YBr2Cl [#1]; rev-vdW-DF2 (remark: doubtful: it includes the strain energy of another functional's geometry); heat of formation -2.3 eV atom⁻¹